Simulation summary

formula & symmetry & case & functional & remark & result \\
\hline
Mo2C & Pbcn & La on Mo's site, rich limits set by the pure elements or spontaneous vacancies, ignoring other compounds & optB86b-vdW on r²SCAN geometries & not checked against measurements & La impurity formation energy in the Mo-rich limit, referenced to bulk La 3.08 eV; La impurity formation energy in the C-rich limit, referenced to bulk La 2.80 eV \\
WC & P-6m2 & interstitial Pd & RPBE on r²SCAN geometries & not checked against measurements & solution energy of Pd relative to bulk Pd 11.17 eV \\
interstitial Sn in amorphous SiBCN containing 8% H & - & charge 0 e, most stable site in each amorphous cell, cell-averaged & r2SCAN & not checked against measurements; the glass is a bond-switching model; the guest binds to a flaw of the glass in some cells; the glass settled further in some cells & solution energy relative to bulk Sn 0.00 eV; solution energy relative to an isolated Sn atom -3.13 eV \\
interstitial Bi in amorphous TiN & - & inserted into the largest voids, then relaxed, average over sites & r2SCAN & not checked against measurements; a learned potential made the glass & solution energy relative to bulk Bi 2.24 eV \\
VN (vanadium nitride) & P-6m2, no. 187 & V_N–F complex, F neighbouring 6 V and 8 N, vacancy creation included, F from HF precursor giving off H$_2$, N removed to its elemental phase & RPBE on rescaled r²SCAN geometries & not checked against measurements & solution energy without ZPE correction 3.03 eV; solution energy including r2SCAN zero-point energy 2.99 eV \\
interstitial Mg in amorphous ZrO$_2$ & - & charge +2, Fermi level at the gap centre, ⟨lowest-energy site⟩ averaged over the simulation cells & DD-PBE0 on r²SCAN geometries & not checked against measurements; a learned potential made the glass & solution energy relative to an isolated Mg atom -5.68 eV \\
TiSi$_2$ (titanium disilicide) & Cmcm, no. 63 & $\mathrm{Zn_{i}}$ defect & r2SCAN & not checked against measurements & solution energy of Zn relative to bulk Zn 3.58 eV \\
AuAl$_2$ (purple plague) & Fm-3m, no. 225 & $\mathrm{Nb_{Au}}$ defect & optB86b-vdW on r²SCAN geometries & not checked against measurements & solution energy of Nb relative to bulk Nb and bulk Au 3.74 eV \\
ScAl & Pm-3m, no. 221 & $\mathrm{Ti_{Sc}}$ defect & r2SCAN & not checked against measurements & solution energy of Ti relative to bulk Ti and bulk Sc 0.59 eV \\
TiAlN$_2$ & I4$_1$/amd, no. 141 & V_Al–I complex, I next to 6 N and 1 Ti, one Ti atom moved from its own site to a site of Al, including the vacancy's formation, I taken from HI with release of H2, removed Al referred to the pure element & PBEsol on rescaled r²SCAN geometries & not checked against measurements & solution energy without ZPE correction 10.51 eV; solution energy including r2SCAN zero-point energy 10.53 eV \\
NbAl3 & I4/mmm & interstitial He, most stable site, He next to 5 Al, He taken from He gas & PBEsol on rescaled r²SCAN geometries & not checked against measurements & solution energy without ZPE correction 3.60 eV; solution energy including r2SCAN zero-point energy 3.71 eV \\
MoC (molybdenum monocarbide) & P-6m2, no. 187 & $\mathrm{Ir_{i}}$ defect & r2SCAN & not checked against measurements; it pushes an atom of C off its site & solution energy of Ir relative to bulk Ir 9.56 eV \\